First-principles data

[BEEF-vdW] Ti5FeOs2O (space group P4/mmm), compare: mixture: DFT formation energy E_form (BEEF-vdW) = -0.971 eV per atom, standard deviation σ_BEEF of the formation energy E_f = 0.099 eV per atom, ensemble error estimate for the energy with respect to the mixture of competing phases = 10 meV/atom, share of ensemble functionals that energetically favor it over the mixture of competing phases = 0.00 %